Simulation summary

zincblende GaAs [F4̄3m], antisite gallium on the arsenic sublattice complexed with hydrogen at an interstitial site, q = -1, point group Cs by HSE06 at r2SCAN's lattice (remark: the cell may be too small) => ⟨d(H–Ga)⟩ (defect H, 2 neighbors, 64-site cell, 1 k-point) 1.654 Å